Computed values

Ru(C2H5)F4/RuAl(100) (Al-terminated) | rev-vdW-DF2 | nearest surface Al distance from adsorbate Ru: 2.73 Å | nearest surface Al distance from adsorbate F: 1.78 Å | r(Ru–C) within the adsorbate: 2.07 Å | intra-adsorbate C–C bond length: 1.51 Å | r(Ru–F) within the adsorbate: 2.14 Å